Computed values

## MoNiPt3 in No. 15
PET-OMat-S (machine-learned potential) results
frequency of the lowest Γ-point optical mode (negative values denote imaginary frequencies): 63.35 cm-1

## paraelectric LiNbO3 in R-3c
r²SCAN results
ΔE_f: -2.77 eV atom⁻¹
experiment: LiNbO3 (hexagonal, R3c): formation enthalpy = -1365.2 kJ/mol (298 K)

## AsAlNSb in P3m1, on the lattice of InAlNSb
r²SCAN results
589 nm reflectivity: 42.34 %
refractive index n (λ = 589 nm): 2.642
extinction coefficient k at 589 nm: 2.250
refractive index n (λ = 193 nm): 1.196
extinction coefficient k at 193 nm: 2.254

## LuNi2Si3 in I4/mmm
GGA-PBEsol results
density of states within about 0.4 eV of the Fermi energy: 0.465 states/eV per atom

## NiSi2TiY2 in No. 115
PBEsol+DMFT results
largest long-lived d-shell local moment in the paramagnetic state: 0.238 Bohr magnetons
max. d-shell μ_inst: 1.639 Bohr magnetons
mass enhancement factor: 1.106

## Fe4IrPd3 in No. 123
r²SCAN results
density: 11.12 g/cm3
mean NN distance: 2.654 angstrom
lattice parameter along the a axis: 2.742 angstrom
unit-cell parameter c: 14.59 angstrom
mean distance d_avg of the 12 nearest atoms from the Ir site: 2.661 angstrom

## LiO4ScZn2 in No. 40
rigid-ion Morse (force field) results
remark: doubtful: it relaxed to a cell whose proportions differ from the given one's by over 8%
cell volume per atom: 12.2 Å³/atom

## FeNiPt10 in No. 10
r²SCAN results
remark: not the ground state
ΔE_f: -0.07 eV atom⁻¹

## In6Zr in No. 225
GGA-PBEsol results
cell volume per atom: 24.6 Å³/atom

## AuLiO4Sr2 in No. 123, -2% biaxial strain in the (001) plane
HSE06 results
ε_⊥ (normal to the (001) plane): 0.795 %

## Hf2GeSiO8 in P-4m2, +1.5% biaxial strain in the (001) plane
WC results
cell volume per atom: 12.1 Å³/atom

## HfTe4V2 in No. 12
v2-sregTM results
remark: not the ground state
density of states within about 0.2 eV of the Fermi energy: 0.610 states/eV per atom
spin polarisation of the electronic states near the Fermi level: 34.51 %
highest spin moment of any atom: 2.086 Bohr magnetons

## Al3Ga5S3Se5 in No. 156, at 1.5 GPa
r²SCAN+D3(BJ) results
cell volume per atom: 22.4 Å³/atom

## NaCdF3 in Pm-3m
G0W0+BSE results
median photon energy of the optical transitions: 11.28 eV

## AgTa4 in No. 87
SevenNet-l3i5 (machine-learned potential) results
remark: doubtful: it relaxed to a cell whose proportions differ from the given one's by over 8%
cell volume per atom: 18.4 Å³/atom

## Pb3Zn3SeTe5 in Cm
GGA-PBEsol results
density: 6.885 g/cm3
mean NN distance: 2.682 angstrom
lattice parameter along the a axis: 18.45 angstrom
b-axis lattice constant: 4.331 angstrom
unit-cell parameter c: 9.583 angstrom
angle between the a and c axes of the conventional cell: 104.8 degrees

## Mg2AgO6Cl in R3
HSE03 results
calculated energy band gap: 0.00 eV

## Pd2Pt5Zn in No. 139
SOGGA11 results
density of states within about 0.2 eV of the Fermi energy: 1.001 states/eV per atom

## C4H5BrN2O in P-1
rVV10 results
remark: doubtful
average electron effective mass: 4.14 m0

## Cr2U in No. 227
PBEsol+SOC results
density of states within about 0.2 eV of the Fermi energy: 1.696 states/eV per atom

## GeS7Sb4 in No. 164
GLLB-SC results
calculated energy band gap: 0.88 eV

## Al4CoHf2 in No. 8
PET-OMat-S (machine-learned potential) results
isotropic shear modulus μ (Hill approximation): 41.08 GPa
Young's modulus (Voigt–Reuss–Hill average): 108.8 GPa
VRH Poisson's ratio: 0.324
polycrystalline longitudinal elastic wave velocity v_l: 4.609 km/s
speed of sound (shear waves, polycrystal): 2.352 km/s
Debye characteristic temperature from elastic data: 306.7 K

## vanadium(II) selenide in No. 63, +3% uniaxial strain along [010]
r²SCAN results
magnetic moment: 0.00 Bohr magnetons per atom

## hexagonal tungsten monocarbide in No. 187, -1.2% uniaxial strain along [1-100]
GGA-PBEsol results
density of states within about 0.2 eV of the Fermi energy: 0.143 states/eV per atom
strain energy per atom: 2.940 meV atom⁻¹
σ (uniaxial, tension positive): -7.292 GPa